DFT results

With Boltzmann equation in r2SCAN, we obtain for high-pressure cubic palladium(II) fluoride (temperature: 300) (remark: without scattering by spins) an average lattice thermal conductivity at 300 K from the Boltzmann transport equation with r2SCAN of 10.55 W/(m K), a lattice thermal conductivity along the least conductive direction at 300 K (BTE, r2SCAN) of 10.55 W/(m K) and a ratio of maximum to minimum directional lattice thermal conductivity at 300 K from the Boltzmann transport equation with the r2SCAN functional of 1.00. Calculations on Al₂SnSe (space group I4̄2d, tetragonal) with HSE yield a calculated minimum direct energy gap of 1.61 eV. Calculations on HfNbN2 (space group P63/mmc) with r²SCAN yield a G-modulus of 139 GPa and a Young's modulus (Y) of 360 GPa. Calculations on HgIn2Se3Br2 (space group C2) with r2SCAN+rVV10 yield a bulk modulus of 21 GPa. Calculations on MgGe₂F₆ (space group Pmn2₁, orthorhombic) with r2SCAN+rVV10 yield a mean atomic volume of 14.1 Å3/atom. With DD-r2SCANH, we obtain for MgAl₂SiP₄ (space group Cm, monoclinic) an excess of the smallest direct bandgap over the fundamental bandgap at the DD-r2SCANH level of 0.22 eV. Calculations on Co₄Be₂Ge₃ (space group R3̄m, rhombohedral) with r²SCAN yield a blueshift of the highest-frequency Raman-active mode under 1% linear compression of 26.7 cm^-1. Calculations on WRe₂Te₄ (space group P1̄, triclinic) (temperature: 300) with r2SCAN+rVV10 yield a lattice thermal conductivity along [001] at 300 K obtained by solving the BTE with r2SCAN force constants of 6.36 W/(m K).